At the r2SCAN+rVV10 level, Ba<sub>2</sub>Bi<sub>3</sub> in Immm shows a rms displacement at 298 K (Ba, a) of 0.130 Å, a rms displacement at 298 K (Ba, b) of 0.155 Å, a rms displacement at 298 K (Ba, c) of 0.109 Å, a rms displacement at 298 K (Bi, a) of 0.150 Å, a rms displacement at 298 K (Bi, b) of 0.165 Å and a rms displacement at 298 K (Bi, c) of 0.114 Å.
According to DFT (r2SCAN), Mn<sub>2</sub>SnS<sub>4</sub> in Cmmm has a highest phonon frequency of 332 cm-1, a highest longitudinal phonon frequency at gamma of 328 cm-1, a mean phonon frequency of 191 cm-1, a Debye temperature of the mean phonon frequency of 365 K, a widest phonon gap of 0 cm-1 and a zero point energy of 35.4 meV/atom.
According to DFT (r2SCAN), Zr2Ni2AlBi in No. 122 (T = 300 K) has a frequency below which heat is carried in 100 nm grains (50%) of 73 cm-1 and a frequency below which heat is carried in 100 nm grains (90%) of 145 cm-1.
At the hybrid DFT (HSE06) level, the Bi 4f7/2 core level of Bi<sub>4</sub>As<sub>2</sub>Se<sub>3</sub> in P-3m1 shows a binding energy from the valence band top of 156.01 eV.
According to r2SCAN+rVV10, AgInGeSe<sub>4</sub> in I-4 has a mean on site force constant (Ag) of 49 N/m, a mean on site force constant (In) of 134 N/m, a mean on site force constant (Ge) of 210 N/m and a mean on site force constant (Se) of 123 N/m.
According to HSE06 with spin–orbit coupling, NaMgAs in P4/nmm has a undoped conductivity over relaxation time (900 K) of 0.00018 ×10¹⁸ per Ω m s.
According to DFT (r2SCAN), MnRhTiSe<sub>4</sub> in Cm (at a temperature of 600 K) has a frequency below which heat is carried in 100 nm grains (50%) of 53 cm-1 and a frequency below which heat is carried in 100 nm grains (90%) of 118 cm-1.
At the r2SCAN+U level, CrMoSiO<sub>6</sub> in P4<sub>2</sub>nm (at a temperature of 300 K) shows a lattice thermal conductivity within one 100 nm grain (a) of 15 W/(m K), a lattice thermal conductivity within one 100 nm grain (b) of 15 W/(m K) and a lattice thermal conductivity within one 100 nm grain (c) of 13 W/(m K).
At the DFT (r2SCAN) level, γ-orthorhombic B shows a mean linear thermal expansion (1300 K) of 9.0 ppm/K.
At the DFT (r2SCAN) level, Na<sub>3</sub>NiH<sub>5</sub> in Cmcm (remark: without LO-TO splitting) shows a highest zone-center phonon frequency of 1900 cm-1.
At the hybrid DFT (HSE06) level, BaSr<sub>2</sub>CaTe<sub>4</sub> in P2/m shows an electronic permittivity of 5.46, a refractive index of 2.34, a birefringence of 0.006, a reflectance below the gap of 0.160 and an electronic polarisability of 42.7 Å³ per formula unit.
According to HSE06 with spin–orbit coupling, holes in MgCdSn<sub>2</sub>P<sub>4</sub> in I-4 has a highest power factor over relaxation time (300 K) of 15 ×10¹⁰ W/(m K² s), a highest power factor over relaxation time (600 K) of 43 ×10¹⁰ W/(m K² s) and a highest power factor over relaxation time (900 K) of 73 ×10¹⁰ W/(m K² s).
At the r2SCAN and r2SCAN+rVV10 level, CdAlAsSe in R3m shows a largest Pockels coefficient of 2.68 pm/V, a largest n3r of 53.5 pm/V and a largest n3r over the permittivity along the field of 5.33 pm/V.
At the r2SCAN+rVV10 level, TiSnS3 in Pnma shows a rms displacement along one axis at 298 K (Ti) of 0.121 Å, a rms displacement along one axis at 298 K (Sn) of 0.159 Å and a rms displacement along one axis at 298 K (S) of 0.108 Å.
At the r2SCAN+rVV10 level, BaSrMnS<sub>3</sub> in Pnma (at a temperature of 300 K) shows a frequency below which heat is carried (50%) of 43 cm-1 and a frequency below which heat is carried (90%) of 112 cm-1.
According to r2SCAN+U, Sr<sub>3</sub>ScCrO<sub>6</sub> in R-3c (at a temperature of 300 K) has a lattice thermal conductivity of 8.0 W/(m K), an isotopically pure lattice thermal conductivity of 8.0 W/(m K), a lattice thermal conductivity in 100 nm grains of 6.1 W/(m K), a lattice thermal diffusivity of 3.2 mm²/s, an isochoric heat capacity of 2.50 MJ/(m³ K) and a heat capacity weighted anharmonic linewidth percent of frequency of 1.5.
According to DFT (r2SCAN), Ba<sub>3</sub>MgSi<sub>2</sub> in Ibam (at a temperature of 300 K) has a median free path (heat carriers) of 23 nm, a median speed (heat carriers) of 1.6 km/s and a median lifetime (heat carriers) of 15 ps.
According to DFT (r2SCAN), ZnBe<sub>2</sub>S<sub>3</sub> in Fdd2 (at a temperature of 600 K) has a frequency below which heat is carried (50%) of 56 cm-1 and a frequency below which heat is carried (90%) of 109 cm-1.
According to DFT (r2SCAN), SrSi<sub>6</sub> in Cmcm has a vibrational free energy (50 K) of 47 meV/atom, a vibrational free energy (100 K) of 45 meV/atom, a vibrational free energy (200 K) of 32 meV/atom, a vibrational free energy (298 K) of 11 meV/atom, a vibrational free energy (600 K) of -96 meV/atom and a vibrational free energy (1000 K) of -295 meV/atom.
At the HSE06 with spin–orbit coupling level, holes in Sr<sub>2</sub>ZnN<sub>2</sub> in I4/mmm shows a Seebeck coefficient at 600 K (doping 1e+18 per cm³) of 695 μV/K, a Seebeck coefficient at 600 K (doping 1e+19 per cm³) of 497 μV/K, a Seebeck coefficient at 600 K (doping 1e+20 per cm³) of 302 μV/K and a Seebeck coefficient at 600 K (doping 1e+21 per cm³) of 118 μV/K.
At the HSE06 with spin–orbit coupling level, holes in LaYO<sub>3</sub> in P2<sub>1</sub>/m shows a Seebeck coefficient at 600 K (doping 1e+18 per cm³) of 790 μV/K, a Seebeck coefficient at 600 K (doping 1e+19 per cm³) of 591 μV/K, a Seebeck coefficient at 600 K (doping 1e+20 per cm³) of 393 μV/K and a Seebeck coefficient at 600 K (doping 1e+21 per cm³) of 195 μV/K.
According to DFT (r2SCAN), monoclinic Cu<sub>2</sub>SiS<sub>3</sub> has a rms displacement along one axis at 0 K (Cu) of 0.053 Å, a rms displacement along one axis at 0 K (Si) of 0.048 Å and a rms displacement along one axis at 0 K (S) of 0.049 Å.
According to DFT (r2SCAN), Ru in P6<sub>3</sub>/mmc has a resistivity rise at 300 K of 0.37 % per K, a resistivity at 77 K of 2.1 μΩ cm, a resistivity of 8nm wire along best of three axes at 300 K of 19 μΩ cm, a current weighted mean free path at 300 K of 3.9 nm, a Drude lifetime at 300 K of 4.6 fs and an electronic thermal conductivity by Wiedemann Franz at 300 K of 50 W/(m K).
According to DFT (r2SCAN), La2GaSbO7 in Imma has an electronic permittivity of 4.27, an ionic permittivity of 14.9, a refractive index of 2.07, a birefringence of 0.031, a reflectance below the gap of 0.121 and an electronic polarisability of 18.2 Å³ per formula unit.
At the hybrid DFT (HSE06) level, the Y 3d5/2 core level of YCuO<sub>3</sub> in Pbcm shows a binding energy from the valence band top of 153.21 eV.
At the DFT (r2SCAN) level, half-Heusler ScNiSb shows a static dielectric constant of 21.
At the DFT (r2SCAN) level, Sc<sub>2</sub>(SO<sub>3</sub>)<sub>3</sub> in P6<sub>3</sub>/m shows a static dielectric constant of 8.
At the DFT (r2SCAN) level, hcp Lu shows a mean on site force constant (Lu) of 80 N/m.
At the r2SCAN with spin–orbit coupling level, holes in NaHoS<sub>2</sub> in R-3m shows a highest power factor over relaxation time (300 K) of 14 ×10¹⁰ W/(m K² s), a highest power factor over relaxation time (600 K) of 37 ×10¹⁰ W/(m K² s) and a highest power factor over relaxation time (900 K) of 59 ×10¹⁰ W/(m K² s).
According to HSE06 with spin–orbit coupling, TlSe-type TlInSe<sub>2</sub> has a undoped conductivity over relaxation time (600 K) of 0.00058 ×10¹⁸ per Ω m s and a undoped conductivity over relaxation time (900 K) of 0.019 ×10¹⁸ per Ω m s.
At the DFT (r2SCAN) level, Al<sub>2</sub>Sn<sub>2</sub>S<sub>5</sub> in Pna2<sub>1</sub> shows a formation energy of -0.9 eV/atom.
According to r2SCAN+U, BaSrNiWO<sub>6</sub> in F-43m has a highest phonon frequency of 842 cm-1, a mean phonon frequency of 313 cm-1, a Debye temperature of the mean phonon frequency of 601 K, a widest phonon gap of 89 cm-1, a zero point energy of 58.2 meV/atom and an isochoric specific heat at 298 K of 0.355 J/(g K).